## amorphous SiO2 surface model (OH coverage = 4.1 nm⁻²), band of the symmetric Si-Cl stretch of Cl bonded to Si (mixed with the motion of the slab's own bonds; skeletal bend at Si bonded to three Cl and O; one mode per cell) at the reacting site before the step O-H* + O-SiCl3* → (O)2SiCl2* + HCl (earlier: SiCl4 binds at O-H and loses Cl as HCl), slab model with a cell area of 1.5 nm²
PBEsol results
remark: not checked against measurements; one small patch, and a learned potential made the glass; less sure, as it couples to atoms that were held
absolute IR intensity A per cell (E-field perpendicular to the surface): 13 km/mol

## polar orthorhombic (Pca21) ZrO2 with Sc on 6.25% of the cation sites, compensating vacancies on 1.56% of the O sites and uncompensated vacancies on 1.56% of the O sites, stress-free, one quasi-random Zr30Sc2O62 cell, single domain, axis 1 the long one and 3 along the polarization as counted from fluorite
r2SCAN results
remark: not checked against measurements
piezoelectric modulus e33: -1.40 C/m2
piezoelectric modulus e31: -1.46 C/m2
piezoelectric modulus e32: -1.59 C/m2
piezoelectric modulus e15: -0.21 C/m2
piezoelectric modulus e24: 0.75 C/m2